Simulation summary

Q: What does DFT (PBEsol) give for GaSb4Y2 (space group P-4m2)?
A: The N(E) within ~0.2 eV of E_F is 0.372 states/eV per atom, the G_VRH is 28.25 GPa, the Hill Young's modulus E_H is 73.03 GPa, the C11 is 106.5 GPa, the C12 is 57.71 GPa and the C13 is 45.89 GPa.